DFT results

Q: What does DFT-r2SCAN give for SrMg3Si2 [C2/m]?
A: The bulk resistivity times mean free path along the axis where the product is largest is 123 ×10⁻¹⁶ Ω m².

Q: What does DFT-r2SCAN give for high-temperature cubic rubidium perchlorate?
A: The pressure derivative of the band gap is 111 meV/GPa, the calculated volumetric deformation potential of the energy gap is -1.81 eV, the calculated aV (lowest direct gap) is -1.82 eV and the hydrostatic bulk modulus is 16.3 GPa.
Experiment gives RbClO4 (Pnma) a bulk modulus of 17.1 GPa.

Task: estimate the DFT-r2SCAN result for Ca2PdIn3 [P63/mmc].
Answer: reflectivity at 450 nm 54 %, reflectivity at 550 nm 58 %, reflectivity at 633 nm 58 % and reflectivity at 650 nm 60 %

Q: What does r2SCAN+rVV10 give for C30H24CdN4O8 [P-1]?
A: The average N Bader charge is -1.34 e, the average H Bader charge is 0.21 e, the average Cd Bader charge is 1.35 e, the average C Bader charge is 0.30 e and the average O Bader charge is -1.26 e.

Q: What does r2SCAN+U give for RbCrMo2O8 [P-3m1]?
A: The magnetic moment is 0.00 μB per atom.

Task: estimate the DFT-r2SCAN result for Sr2SnS5 [P21212].
Answer: average Bader volume per Sr atom 18.3 Å³, average Bader volume per Sn atom 16.9 Å³ and average Bader volume per S atom 28.0 Å³

Q: What does DFT-r2SCAN give for La2Pd3AuGa4 [P-4m2]?
A: The Fermi-level density of states is 0.63 per eV per atom.

Q: What does r2SCAN+rVV10 give for Tl3Y3NpS8 [R-3m]?
A: The E_f is -1.74 eV/atom.